With HSE, we obtain for trigonal RbK3Na2P2 (space group P3m1, trigonal) a calculated electronic band gap of 0.91 eV.